Cs2SrPb2Se4 [C2/m], neutral Cs interstitial, 27-atom cell, from the pure elements | MACE-MPA-0 (machine-learned potential) | E_f: -0.15 eV
Hg2SSeTe2Zn2 [P1, no. 1] | SevenNet-l3i5+D3(BJ) (machine-learned potential) | mixing enthalpy with respect to Cm Zn4SeTe2S and Cm Hg4SeTe2S: 7.018 meV per atom